Simulation summary

Q: What does r²SCAN give for the neutral O self-interstitial in Lu₂O₂S (lutetium oxysulfide) [P-3m1, trigonal] (30-atom cell, from the pure elements)?
A: The formation energy is -0.09 eV.

Q: What does LDA give for a neutral Sb vacancy (site 1 of 2) in Al8PAs5Sb2 [Cm] (48-atom cell, from the pure elements) (remark: doubtful: it includes the strain energy of another functional's geometry)?
A: The formation energy is 3.04 eV.

Q: What does HSE give for the neutral Ca vacancy in CaLa₃Te₄ [Cmmm, orthorhombic] (32-atom cell, from the pure elements) (remark: doubtful: it includes the strain energy of another functional's geometry)?
A: The formation energy is 1.30 eV.

Task: estimate the MS-PBEl result for the neutral Si vacancy (site 2 of 2) in MoSi₃C₄ [Pmm2, orthorhombic] (32-atom cell, from the pure elements) (remark: doubtful: it includes the strain energy of another functional's geometry).
Answer: formation energy 5.59 eV

Q: What does HSE give for neutral antisite Ta on the Sb sublattice in Ta₅Sb₄ [I4/m, tetragonal] (27-atom cell, Sb-rich) (remark: doubtful: it includes the strain energy of another functional's geometry)?
A: The formation energy is 3.10 eV.

Task: estimate the MS0 result for neutral antisite Fe on the Ti sublattice in Ti₂FeIr [P4/mmm, tetragonal] (32-atom cell, from the pure elements) (remark: doubtful: it includes the strain energy of another functional's geometry).
Answer: formation energy 0.89 eV

Task: estimate the WC result for the neutral Ca vacancy (4-fold site) in BaCa₂Au₂ [Cmc2₁, orthorhombic] (30-atom cell, from the pure elements) (remark: doubtful: it includes the strain energy of another functional's geometry).
Answer: formation energy 1.88 eV

Q: What does mBEEF give for the neutral Pd vacancy in Mg₁₀LaPd₂ [P-1, triclinic] (26-atom cell, from the pure elements) (remark: doubtful: it includes the strain energy of another functional's geometry)?
A: The formation energy is 2.78 eV.

Task: estimate the r²SCAN result for neutral antisite Nb on the Ta sublattice in ordered Ta₀.₅Nb₀.₅Mo₃ [P4/mmm, tetragonal] (32-atom cell, from the pure elements).
Answer: formation energy 0.12 eV

Task: estimate the r²SCAN result for neutral antisite vanadium on the Ru sublattice in VRu₄Ge₃ [I4/mmm, tetragonal] (32-atom cell, from the pure elements) (remark: doubtful).
Answer: formation energy 0.01 eV

Q: What does PET-OMat-S (machine-learned potential) give for a neutral Na-on-Fe antisite in NaAcFeH6 [P3m1] (54-atom cell, from the pure elements)?
A: The formation energy is 1.36 eV.

Q: What does PET-MAD-S 1.6 (machine-learned potential) give for the neutral In vacancy (site 2 of 2) in ordered In₁.₅Al₀.₅NP [Pmm2, orthorhombic] (32-atom cell, from the pure elements)?
A: The formation energy is 4.41 eV.

Task: estimate the GGA-PBEsol result for a neutral Rh-on-Mg antisite in MgTa4Rh5 [P4/mmm] (40-atom cell, from the pure elements).
Answer: formation energy 1.41 eV

Task: estimate the rev-vdW-DF2 result for neutral antisite Pt on the Sn sublattice in ScRuPtSn [I-4m2, tetragonal] (32-atom cell, from the pure elements) (remark: doubtful: it includes the strain energy of another functional's geometry).
Answer: formation energy 0.69 eV

Q: What does SevenNet-l3i5 (machine-learned potential) give for the neutral Se vacancy (3-fold site) in Ga₂Se₃ (gallium(III) selenide) [I4₁md, tetragonal] (40-atom cell, Ga-rich)?
A: The formation energy is 0.83 eV.

Q: What does BEEF-vdW give for the neutral Pd vacancy (site 3 of 3) in La₂Pd₄Ga₃Si [C222, orthorhombic] (30-atom cell, from the pure elements) (remark: doubtful: it includes the strain energy of another functional's geometry)?
A: The formation energy is 1.35 eV.

Q: What does optB88-vdW give for neutral interstitial N in TiPdIn [P6₃/mmc, hexagonal] (36-atom cell, from the pure elements) (remark: doubtful: it includes the strain energy of another functional's geometry)?
A: The formation energy is -0.14 eV.

Task: estimate the PET-OMat-S (machine-learned potential) result for neutral antisite W on the Mo sublattice (site 1 of 2) in ordered W₀.₂₅Mo₀.₇₅Se₁.₅Te₀.₅ [P-6m2, hexagonal] (36-atom cell, from the pure elements) (remark: doubtful: it includes the strain energy of another functional's geometry).
Answer: formation energy 0.41 eV

Q: What does HSE give for the neutral La vacancy in Mg₂LaZn₄ [I4/mmm, tetragonal] (28-atom cell, from the pure elements) (remark: doubtful: it includes the strain energy of another functional's geometry)?
A: The formation energy is 1.78 eV.

Task: estimate the BLYP result for neutral interstitial H in PtAgBi₂O₆ [R3, rhombohedral] (30-atom cell, from the pure elements) (remark: doubtful: it includes the strain energy of another functional's geometry).
Answer: formation energy -0.94 eV

Q: What does r²SCAN give for the neutral Au self-interstitial in Ca₂Pt₃AuGe₄ [P-4m2, tetragonal] (30-atom cell, from the pure elements)?
A: The formation energy is 1.77 eV.

Q: What does GGA-PBEsol give for a neutral As vacancy (site 1 of 3) in In3Ga3N2As4 [Cm] (36-atom cell, from the pure elements)?
A: The formation energy is 1.96 eV.

Task: estimate the r²SCAN result for neutral antisite Si on the Zn sublattice (site 2 of 3) in La₂Zn₄Al₃Si [P-4m2, tetragonal] (40-atom cell, from the pure elements).
Answer: formation energy 0.15 eV

Task: estimate the TPSS result for the neutral Zr self-interstitial in SnZr₂MoS₈ [C2/m, monoclinic] (24-atom cell, from the pure elements) (remark: doubtful: it includes the strain energy of another functional's geometry).
Answer: formation energy -3.34 eV

Q: What does r²SCAN give for a neutral C vacancy (site 2 of 2) in Y6C3Se2 [C2/m] (33-atom cell, from the pure elements)?
A: The formation energy is 1.66 eV.

Task: estimate the rev-vdW-DF2 result for neutral antisite S on the Te sublattice (site 1 of 3) in ordered W₀.₂₅Mo₀.₇₅S₀.₅Te₁.₅ [Pmm2, orthorhombic] (24-atom cell, from the pure elements).
Answer: formation energy -1.19 eV

Task: estimate the HSE result for the neutral Cu vacancy in Ba₃CuIn [C2/m, monoclinic] (30-atom cell, from the pure elements) (remark: doubtful: it includes the strain energy of another functional's geometry).
Answer: formation energy 0.22 eV

Q: What does HSE give for the neutral N vacancy (next to 3 Ca and 3 Nb) in Ca₄HfNb₃N₈ [R-3m, rhombohedral] (32-atom cell, from the pure elements) (remark: doubtful: it includes the strain energy of another functional's geometry)?
A: The formation energy is 3.02 eV.

Q: What does GGA-PBEsol give for neutral interstitial O in PtTiNb₂S₈ [P3m1, trigonal] (36-atom cell, from the pure elements) (remark: doubtful: it includes the strain energy of another functional's geometry)?
A: The formation energy is -0.45 eV.

Q: What does r²SCAN give for the neutral Co vacancy in Ti₃NbRu₃Co [Amm2, orthorhombic] (32-atom cell, from the pure elements)?
A: The formation energy is 1.89 eV.

Q: What does MACE-MPA-0 (machine-learned potential) give for a neutral H interstitial in ScHf3N2 [P-3m1] (36-atom cell, from the pure elements)?
A: The formation energy is -1.04 eV.

Q: What does r²SCAN give for neutral antisite Sn on the Pt sublattice in NbSnPt₂S₈ [C2/m, monoclinic] (24-atom cell, from the pure elements) (remark: doubtful: it includes the strain energy of another functional's geometry)?
A: The formation energy is -0.16 eV.